Computed values

formula, space group, system, method, site-averaged isomer shift δ_IS (CaSnO3 or SnO2 reference) [mm/s]
Y3ZnSn2, Pnma, tin-119 Mössbauer spectra, DFT-r2SCAN, 1.74
Sr2PdCu3Sn4, P-4m2, tin-119 Mössbauer spectra, DFT-r2SCAN, 1.93
Mg4Pd3Sn8, P-4m2, tin-119 Mössbauer spectra, DFT-r2SCAN, 2.37
Ba2NiSn3, Fmmm, tin-119 Mössbauer spectra, DFT-r2SCAN, 2.02
CaSn4Se5, Immm, tin-119 Mössbauer spectra, r2SCAN+rVV10, 3.77
SrPtSn4, Cmcm, tin-119 Mössbauer spectra, DFT-r2SCAN, 2.39
YSn3S6, P21/m, 119Sn Mössbauer spectrum, DFT-r2SCAN, 2.38
Sn2(PO4)2(SO4), Cc, 119Sn Mössbauer spectrum, DFT-r2SCAN, -0.33
Sr2Pd3InSn4, P-4m2, tin-119 Mössbauer spectra, DFT-r2SCAN, 1.88
BaInSn2, Pnma, tin-119 Mössbauer spectra, DFT-r2SCAN, 2.24
Sr4Au7Sn9, P-4m2, 119Sn Mössbauer spectrum, DFT-r2SCAN, 2.11
Li2Sn5Cl12, C2/m, tin-119 Mössbauer spectra, r2SCAN+rVV10, 4.20